Computed values

r²SCAN predicts that interstitial S in Zr2Ta2C3 (space group C2/m) (remark: with one C atom pushed out of its site, with the framework broken) has an interstitial sulfur binding energy of 0.46 eV.
r²SCAN predicts that Heusler Ni2TiGa (space group #225) has an elongation of the equilibrium crystal shape of 1, a flatness of the equilibrium crystal habit of 1, an average surface energy of the equilibrium crystal shape of 1.879 J/m2 and an E_f of a 5 nm nanoparticle of -0.364 eV per atom.
r2SCAN+rVV10 predicts that Ga4Al2O9 (space group C2/m) has a crystallographic density Dx of 5.29 g/cm3, a decomposition energy ΔEd (compound minus competing phases) of 5 meV per atom and a cohesive energy (E_coh) of 5.57 eV per atom.
r²SCAN gives monoclinic ScZr4N4 (space group #12) a crystallographic density Dx of 6.46 g/cm3, a decomposition energy ΔEd (compound minus competing phases) of 22 meV per atom, a cohesive energy (E_coh) of 6.91 eV per atom and an electronic density of states at the Fermi level N(EF) of 0.40 per eV per atom.